Simulation summary

| Formula | Space group | System | Functional | Remark | Nearest-neighbor Mg–N distance [Å] | d(Mg–N) for the 2nd–4th nearest N atoms [Å] |
|---|---|---|---|---|---|---|
| BN | F-43m | Mg-for-B substitution, +1 charge state with 2 unpaired e⁻ | r2SCAN meta-GGA | rough, as its spin state depends on the k-points | 1.82 | 1.84 |